## TlSr3Fe2O8 (Pmm2)
r²SCAN results
density: 6.44 g cm⁻³
ΔE vs. competing phases: 10 meV per atom
cohesive energy per atom: 5.01 eV per atom
total DOS at the Fermi energy: 0.05 per eV per atom

## cesium copper fluoride (CsCuF5) (P4/mmm)
r²SCAN results
mean atomic volume: 18.1 Å³/atom

## ThSiO4 (I41/a)
r²SCAN results
density: 7.45 g cm⁻³
ΔE vs. competing phases: 44 meV per atom
cohesive energy per atom: 7.24 eV per atom
expt.: ThSiO4 (tetragonal, I41/amd): density 6.7 g/cm³ (298 K)

## LiHF2 (lithium hydrogen difluoride) (R-3m)
r²SCAN results
mean atomic volume: 8.3 Å³/atom

## cubic perovskite caesium cadmium fluoride
r2SCAN0 results
calculated minimum direct band gap: 8.10 eV
density: 5.68 g cm⁻³
ΔE vs. competing phases: -17 meV per atom
expt.: density 5.639 g/cm³ (perovskite (cubic), 298 K, X-ray)

## potassium lanthanum oxide (KLaO2) (R-3m)
r²SCAN results
density: 4.69 g cm⁻³
ΔE vs. competing phases: -126 meV per atom
cohesive energy per atom: 5.48 eV per atom
expt.: density 4.72 g/cm³ (α-NaFeO2 type, X-ray density)

## YCu5O8Cl (Immm), double counting: following, kelvin: 600
PBEsol+DMFT at 600 K results
smaller of the magnetic-ion shares of the valence and conduction band edge states in DMFT, taken as 0 when no gap exists or a wide band sets it: 0.0 %

## thallium chloride (TlCl2) (P42/mnm)
r²SCAN results
ΔHf: -0.86 eV per atom

## Y-Co-Ni-Sn compound Y6Co6Ni16Sn (Fm-3m)
r²SCAN results
mean atomic volume: 14.4 Å³/atom

## barium copper osmium oxide (Ba2CuOsO6) (I4/mmm)
r²SCAN results
site magnetic moment (max.): 0.78 Bohr magnetons
saturation magnetization: 0.22 T
unsigned degree of spin polarisation at EF: 70 %
energy gain of the FM state over the most stable alternative spin configuration: 6 meV per magnetic atom

## V-Re-Mn compound VRe2Mn (Fm-3m)
r²SCAN results
density: 14.48 g cm⁻³
cohesive energy per atom: 5.89 eV per atom
total DOS at the Fermi energy: 0.614 per eV per atom

## lanthanum lutetium aluminum oxide (LaLuAl2O6) (Pmn21)
r²SCAN results
net spin moment: 0.00 μB/atom